Calculated properties

DFT-LDA predicts that FeB (space group P-6m2) (+0.75% biaxial strain in the (11-20) plane) (remark: without LO-TO splitting) has an ω_max(Γ) of 647 cm⁻¹.
PET-OMAD-S (machine-learned potential) gives SrBa2S3 (space group Immm) (remark: without LO-TO splitting) an ω_max(Γ) of 207 cm⁻¹.
GGA-PBEsol gives ZnMg4O5 (space group Immm) (pressurized to 2 GPa) (remark: without LO-TO splitting) an ω_max(Γ) of 617 cm⁻¹.
r2SCAN meta-GGA predicts that MnGa (space group Cmcm) (remark: without LO-TO splitting) has an ω_max(Γ) of 258 cm⁻¹.